Task: estimate the HISS result for an interfacial Si dangling bond (C₃ back-bonds) at nitrided SiO2 on polar 4H-SiC (0.7 Å into the 4H-SiC from interface 1, the Si face, (0001), of 4H-SiC against nitrided SiO2, total charge -1, reaction: Si-H → bare Si + H in a nearby bond) (remark: one path at one site in one model; the same calculation in HSE06 missed its lab check).
Answer: energy of the transition state relative to the neutral passivated site alone and an electron at the conduction edge of 4H-SiC 4.30 eV and energy of the final state relative to the neutral passivated site alone and an electron at the conduction edge of 4H-SiC 4.26 eV